| compound | case | functional | remark | -1/-3 CTL relative to the In₀.₅Ga₀.₅As VBM [eV] | energy from the -1/-3 defect transition level up to the In₀.₅Ga₀.₅As CBM [eV] | Fermi level above the amorphous Al₂O₃ VBM at which charge states -1 and -3 have equal formation energy [eV] | Ec − E(-1/-3), amorphous Al₂O₃ [eV] |
|---|---|---|---|---|---|---|---|
| As vacancy close to the interface between Al₂O₃ and the cation-terminated (001) surface of In₀.₅Ga₀.₅As | In₀.₅Ga₀.₅As side of interface 2 between the lower cation-terminated In₀.₅Ga₀.₅As(001) surface and Al₂O₃, depth 4.8 Å, site bonded to 2 Ga and 2 In | hybrid DFT (HSE06) | one site in one model; one charge is only metastable; the defect moves or rebonds away from this site; not converged with the cell's size; this method missed its lab check | 1.11 | -0.59 | 3.01 | 2.42 |